Calculated properties

Q: What does r2SCAN-D4//ωB97X-D3(BJ) give for the gas-phase dissociative ionization e⁻ + SiMe3(vinyl) → SiMe2(vinyl)⁺ + CH3 + 2 e⁻ (remark: not checked against measurements)?
A: The Eth (thermochemical, 0 K) is 9.77 eV.